With LDA (VWN), we obtain for BaFeAsO₆ (P312) (remark: not the ground state) a largest local magnetic moment (spin contribution) of 2.174 Bohr magnetons.